Calculated properties

ordered PtNiGe0.5Si1.5 (space group No. 6), uniaxial strain ∥ [001]: +1.2% by PET-OMat-S (machine-learned potential) -> V/N 14 Å^3/atom